Calculated properties

An O atom (bonded to 4 In at 2.11 to 2.26 Å) in amorphous oxide of In and Ga in the atomic ratio 2:1 (undefected host, quenched structure no. 6) was studied in r²SCAN with semicore states (remark: such values missed their lab check; a learned potential made the glass), where its ¹⁷O C_Q equals 1.45 MHz.
A B atom (bonded to 3 F, and to As of the surface) of intact adsorbed BF3 on pristine GaAs (110) facet (coverage 0.74 × 10¹⁴ cm⁻²) was studied in HSE06 ΔSCF on r²SCAN+rVV10 geometries (remark: its lab check passed, but had no case like this), where its BE(B 1s) relative to E_vac of the surface prior to adsorption (single-line experimental calibration) equals 198.06 eV.
Within r²SCAN, Y_Al-C_Al in alpha-Al2O3 (net charge -1 e) is found to have a q_Bader(O) for one atom 1.1 Å from the defect center of -1.40 e, a q_Bader(O) for one atom 1.8 Å from the defect center of -1.40 e, a q_Bader(O) for one atom 2.1 Å from the defect center of -1.54 e, a q_Bader(O) for one atom 2.3 Å from the defect center of -1.41 e, a q_Bader(O) for one atom 2.4 Å from the defect center of -1.64 e and a q_Bader(O) for one atom 2.6 Å from the defect center of -1.63 e.
Within optB88-vdW on rev-vdW-DF2 geometries, an ordered monolayer of the sulfonic acid C12H26O3S (R-SO3H → RSO3* + ½ H2, R = dodecyl) on adsorbate-free Ni(111) surface (Γ = 3.85 molecules nm⁻², 1/cell) (remark: not checked against measurements; uncertain by about 0.2 μB) is found to have a coating-induced spin moment change of the ferromagnetic slab of 0.2 μB per molecule.